First-principles data

Q: What does r²SCAN give for an In atom (neighbours O at 2.05, 2.13, 2.15, 2.17 and 2.38 Å; nearest metal Zn at 2.79 Å; 3.98 Å from the defect) at interstitial H (charge +1; as a hydroxyl; nearest metals Zn at 2.4 Å, Zn at 2.5 Å, Zn at 2.5 Å, In at 2.6 Å and In at 2.7 Å) in In-Ga-Zn oxide (amorphous, 5:1:3 metal atomic ratio) (remark: such values missed their lab check, which had only other elements; a learned potential made the glass; the structure isn't a minimum in HSE06; includes a lasting rearrangement of the glass)?
A: The quadrupole coupling C_Q of ¹¹⁵In is -261 MHz and the field-gradient asymmetry η is 0.71.

Task: estimate the r²SCAN result for interstitial Cl in amorphous Ga2O3 (mean over sites) (remark: a learned potential made the glass; not checked against measurements; a lower hop is often missed; one hop doesn't show how mobile it is).
Answer: lowest single-hop barrier (charge -1, Cl moves to another place) 1.77 eV

Q: What does HSE give for the N_O–Ga_Zn complex in B4 ZnO (charge +1, spin 1/2, about Cs symmetry, nucleus: N with 1 Ga at 1.89 Å and 3 Zn at 1.99 to 2.15 Å, part of the defect and with the most spin)?
A: The isotropic ¹⁴N hyperfine coupling a is 20.8 MHz, the axial ¹⁴N hyperfine coupling b (A∥ = a + 2b) is 32.7 MHz, the quadrupole coupling eQVzz/h of ¹⁴N is 5.35 MHz, the field-gradient asymmetry η is 0.28, the net spin on the atom (in its Voronoi cell) is 0.713 electrons and the net s spin on the atom (in its PAW sphere) is 0.017 electrons.

Task: estimate the rev-vdW-DF2 with HSE06 band edges result for Sb_Bi in rhombohedral Bi2Se3 (with the pure elements as reservoirs) (remark: not checked against measurements).
Answer: formation energy with Fermi level in mid gap 0.30 eV and most stable charge with Fermi level in mid gap 0.00 e

Q: What does HISS give for C_i near SiO2 on polar-face 4H-SiC (model 3) (5.0 Å into the amorphous SiO2 from interface 2, the C face, (000-1), of 4H-SiC against SiO2, bonded to 1 O + 1 Si at charge +2, bonded to 1 O + 2 Si at charge -2) (remark: one site in one model; a metastable level in HSE06; includes a wider rearrangement of the stack; not converged with the cell's size; the same calculation in HSE06 missed its lab check)?
A: The transition level above valence band of 4H-SiC (+2/+1) is 0.64 eV.

Task: estimate the r2SCAN on HSE06 geometries result for the H_i–La_Hf complex in zircon-type HfSiO4 (charge -1, spin 1/2, about C1 symmetry, nucleus: O with 1 Si at 1.63 Å, 1 Hf at 2.11 Å and 1 La at 2.50 Å, 1.91 Å from the atom with the most spin) (remark: this charge is never the stable one).
Answer: quadrupole coupling eQVzz/h of ¹⁷O -3.35 MHz and net spin on the atom (in its Voronoi cell) 0.157 electrons

Task: estimate the r2SCAN+rVV10 result for the band of the O-H stretch of OH bonded to Si (one mode per cell) at the reacting site after the step Hf-O-H* + ZrCl4 → Hf-O-ZrCl3* + HCl (earlier: HfCl4 binds at O-H and loses Cl as HCl, then H2O replaces the grafted group's Cl with OH, releasing HCl (three times)) on SiO2(101) (α-cristobalite, 4.9 single silanols/nm²) (1.6 nm² cell) (remark: such values missed their lab check in r2SCAN+rVV10; the product may have lower forms).
Answer: harmonic wavenumber 3811 cm-1, anharmonic wavenumber (Morse estimate) 3623 cm-1 and harmonic wavenumber with D in place of H 2776 cm-1

Q: What does HSE give for the Sn_C–Al_C complex in cubic diamond (C) (charge 0, spin 1/2, about Cs symmetry, nucleus: C with 4 C at 1.48 to 1.59 Å, 2.3 Å from the atom with the most spin, mean of 2 alike)?
A: The isotropic ¹³C hyperfine coupling a is 33.3 MHz, the axial ¹³C hyperfine coupling b (A∥ = a + 2b) is 1.88 MHz, the net spin on the atom (in its Voronoi cell) is 0.020 electrons, the net s spin on the atom (in its PAW sphere) is 0.005 electrons and the net p spin on the atom (in its PAW sphere) is 0.008 electrons.

Task: estimate the r2SCAN on HSE06 geometries result for Cr_Al in 2H-AlN (charge -2, spin 5/2, about C3v symmetry, nucleus: N with 4 Al at 1.88 to 1.90 Å, 3.22 Å from the atom with the most spin).
Answer: quadrupole coupling eQVzz/h of ¹⁴N -0.12 MHz and net spin on the atom (in its Voronoi cell) 0.021 electrons

Q: What does optB88-vdW//rev-vdW-DF2 give for cyclo[CH(SiI)CHCHCHCH] ring on Si-terminated C49-TiSi2(021) with lattice constants a < c < b (remark: the same calculation in rev-vdW-DF2 missed its lab check; some starts fell apart, so it may be short-lived)?
A: The formation energy (against HI(g), SiH4(g), CH4(g) and H2(g)) is 3.75 eV.

Task: estimate the rev-vdW-DF2//r2SCAN+rVV10 result for the reaction Hf(C2H5)2* + F* + Zn(C2H5)2(g) → Hf(C2H5)3* + ZnF(C2H5)(g) at a top Hf atom (originally bonded to 6 F; already out on the surface, 6.3 Å from its lattice site) on F-covered monoclinic HfO2(-111), 18.3 F atoms/nm² (in a rebuilt form of the surface, 1.31 nm² cell) (remark: not checked against measurements; the surface has many rebuilt forms, and lower ones may exist; the surface is metastable, as it has a lower form).
Answer: reaction energy of the ligand's uptake 1.29 eV

Q: What does r2SCAN+rVV10 on rev-vdW-DF2 geometries give for an ordered monolayer of the phosphonic acid C7H9O3P (R-PO(OH)2 → RPO3H* + H*, R = benzyl, H* on a surface anion) on pristine (-111) facet of monoclinic-phase ZrO2 (2.25 molecules per nm², 1 per cell) (remark: not checked against measurements; protons moved, so the layer isn't quite the equation's product)?
A: The reaction energy per molecule (from the uncoated surface and the gas, negative if favourable) is -4.28 eV.

Q: What does rev-vdW-DF2 give for the surface reaction CH2NH2(a) → CH2(a) + NH2(a) on (Sc,Si)-terminated ScSi(010) in the c < a < b axis convention (remark: not checked against measurements)?
A: The reaction energy (each species adsorbed separately) is -0.59 eV.

Q: What does ωB97M-V//r2SCAN+rVV10 give for InMe3 adsorbed on bare amorphous HfO2 (coverage 0.84 per nm², intact) (remark: not checked against measurements; one small patch, and a learned potential made the glass; at best metastable, as a reacted form is lower in r2SCAN+rVV10)?
A: The adsorption energy (negative if bound) is -1.88 eV.

Task: estimate the B2GP-PLYP-D3(BJ)//ωB97X-D3(BJ) result for the gas-phase dissociative ionization e⁻ + IrCp(vtms) → Ir(vtms) + Cp⁺ + 2 e⁻ (vtms: vinyltrimethylsilane) (remark: not checked against measurements).
Answer: thermochemical threshold energy at 0 K 12.65 eV

Task: estimate the RPBE//r2SCAN+rVV10 result for the reaction Al (second layer) + Ge (top layer) → Al (top layer) + Ge (second layer) (direct exchange between the top two layers; the two bonded atoms swap places directly, with no adatom or vacancy to help) on clean Si(001)-(2×1) with a top layer of Ge (2.36 nm² cell) (remark: not checked against measurements; the reference surface relaxed to a lower form).
Answer: reaction energy -0.51 eV and reaction energy (to the product, at the best site found) -0.26 eV

Task: estimate the rev-vdW-DF2 result for Hf_Si in TiSi(210) (top surface layer, Si/Ti-terminated) (axes b < c < a).
Answer: height of Hf above the clean surface's top atoms 0.60 Å, displacement of Hf from the lattice site 0.60 Å, distance from Hf to the nearest Si 2.60 Å, distance from Hf to the nearest Ti 2.74 Å, Bader charge of Hf -0.11 e and largest displacement of a host atom 0.19 Å

Q: What does PBEsol on HSE06 geometries give for the O_As–Ga_As complex in cubic GaAs (charge 0, spin 1/2, about C1 symmetry, nucleus: As with 4 Ga at 2.46 to 2.52 Å, 3.77 Å from the atom with the most spin) (remark: the isotropic part lacks core polarization; in a test radical the isotropic part was over 25% off the all-electron value)?
A: The isotropic ⁷⁵As hyperfine coupling a is 56.3 MHz and the axial ⁷⁵As hyperfine coupling b (A∥ = a + 2b) is 25.2 MHz.

Task: estimate the rev-vdW-DF2 result for cyclo[CH(SiH3)CHCHCHCH]* on ZrSi2(021), Si termination, indexed with c < a < b.
Answer: zero-point energy change on adsorption 0 eV, net Bader charge on the adsorbate -1.14 e, work function change on adsorption (one adsorbate per 0.92 nm²) -0.69 eV and highest harmonic wavenumber of the adsorbate 3031 cm-1

Q: What does r2SCAN-D4/SMD//B3LYP-D4 give for OH⁻-induced splitting of AlCl2(H2O)-PH2 (AlP model cluster) at its Al–P bond under aqueous conditions (3 further explicit waters, etchant at 1 mol/L, hydrolysis) (remark: this method missed its lab check; the change with temperature is unreliable; a lower path may exist; the metal has fewer neighbors than in many solids, so may react far more easily than its film; the metal may hold too few waters; ωB97M-V's barriers on metals are below measured ones)?
A: The log10 of the Eyring rate per bond in s⁻¹ (80 °C, 1 mol/L of etchant) is 6.2.

Q: What does r2SCAN molecular dynamics give for one impact of a neutral 25 eV F atom on clean Si(100)-p(2×2) with buckled dimers (incident along the normal, aimed at a point 0.1 Å from the highest Si atom, on a line that passes 0.10 Å from Si at the top and 1.82 Å from Si 1.4 Å below the top, slab at 0 K, depths below the host's highest atom, negative above it) (remark: the pseudopotentials make the closest collision's repulsion too low; one trajectory, not a mean)?
A: The distance from the projectile to its nearest atom (at 0.6 fs) is 3.32 Å, the distance from the projectile to its nearest atom (at 4.4 fs) is 2.69 Å, the distance from the projectile to its nearest atom (at 8.2 fs) is 2.05 Å, the distance from the projectile to its nearest atom (at 11.8 fs) is 1.41 Å, the distance from the projectile to its nearest atom (at 15.6 fs) is 1.03 Å and the distance from the projectile to its nearest atom (at 21.2 fs) is 1.87 Å.

Task: estimate the rev-vdW-DF2 result for the surface step MoF5* + SiI3* → MoF4* + SiFI3* on the silicon-terminated (110) face of Mo5Si3 (remark: this method puts whole depositions too far uphill).
Answer: reaction energy (each species adsorbed separately) 1.01 eV

Task: estimate the HSE result for an O atom (bonded to 1 H at 1.00 Å, 1 Ga at 1.87 Å and 1 In at 2.13 Å; bonded to the added H; 2.5 Å into the amorphous InGa3Zn2O8 from the interface) at a Ga vacancy with added H (charge -2; 3.0 Å into the amorphous InGa3Zn2O8 from the interface) in a stack of a-HfO2/a-InGa3Zn2O8 stack (remark: one small model of the interface; includes a wider rearrangement of the stack; an unsure alignment).
Answer: intrinsic-atomic-orbital (IAO) charge of O (ground state) -0.78 e

Q: What does r2SCAN on HSE06 geometries give for the V_Ge–P_Ge complex in diamond-cubic Ge (Fd-3m, no. 227) (at the measured lattice, charge 0, spin 1/2, about Cs symmetry, nucleus: Ge with 4 Ge at 2.45 to 2.46 Å, 4.16 Å from the atom with the most spin) (remark: probably depends on the cell's size; sensitive to the k-mesh)?
A: The net spin on the atom (in its Voronoi cell) is 0.034 electrons.